Calculated properties

We ran MVS on SrScTe$_{3}$ in #12 (remark: doubtful) and found that its mean electron effective mass is 0.81 electron masses.

We ran mTASK on ordered Hg$_{0.25}$Cd$_{0.75}$Se$_{0.5}$Te$_{0.5}$ in #35 and found that its mean electron effective mass is 0.11 electron masses.